Calculated properties

MS-B86bl run on Sc₄Co₂Au (space group R-3m) (remark: doubtful: it includes the strain energy of another functional's geometry) finished: E_f = -0.37 eV per atom
WC run on SrMg6In2 (space group P4/mmm) finished: E_f = -0.17 eV per atom